First-principles data

We ran harmonic transition-state theory on optB88-vdW//rev-vdW-DF2 on the reaction Ru(Me-amd)2(CO)2* → Ru(Me-amd)2(CO)* + CO* on Ru(0001) precovered with 5.0 CH3 per nm² (1.59 nm² cell, Me-amd: N,N'-dimethylacetamidinate) (remark: the same calculation in rev-vdW-DF2 missed its lab check on clean surfaces' barriers; any barrier to entering the layer is left out; may be too fast, as any rise to the separated fragments isn't counted) and found that its log10(sr) at 300 °C, with sr the reactive sticking coefficient without blocking by the layer is 0.0.